rev-vdW-DF2 run on TiPt2Ni (I4/mmm) finished: ΔHf = -0.8 eV/atom
DFT (r2SCAN) run on La2TeH4 (R-3m) finished: lowest optical phonon frequency at Γ (imaginary shown as negative) = 80.60 cm^-1
PET-OMAD-S (machine-learned potential) run on Pd3Sn (Pmmn), on the lattice of Ag3Sn (remark: without LO-TO splitting) finished: maximum zone-center phonon frequency (no LO-TO splitting) = 143 cm^-1
DFT (LDA) run on Ag2Al2STe3 (C2) finished: calculated energy band gap = 1.0 eV